1. Na₃TaO₄ [C2/c, No. 15], gap: G0W0: the Bethe-Salpeter equation (on r2SCAN's bands) S1 exciton binding energy (BSE) 1.945 eV, energy of the first bright exciton relative to the lowest singlet exciton 209 meV, energy difference ΔE between the first non-dark singlet state and the lowest singlet state 3 meV, total oscillator strength of the first bright excitonic transition 0.12 per nm³, f_osc (first bright exciton, optimal polarization) 0.4 per nm³, ΔEST 448.4 meV
2. Li₄Cd₅As₅ [R3m, No. 160]: r2SCAN ρ 5.27 g/cm³, energy above the lowest-energy combination of other phases 38 meV/atom, E_coh per atom 2.35 eV/atom, density of states at the Fermi level 0.21 per eV per atom